Computed values

Crystal	Symmetry	System	Functional	Remark	Formation energy [eV]
TaHf₂SSe₅	-	neutral Se monovacancy (V_Se) (site 1 of 5) in a sheet, 27-atom cell, from the pure elements	optB88-vdW	doubtful: it includes the strain energy of another functional's geometry	3.23
La6SnO12	R-3	neutral La interstitial, 38-atom cell, from the pure elements	HSE06	doubtful: it includes the strain energy of another functional's geometry	-10.24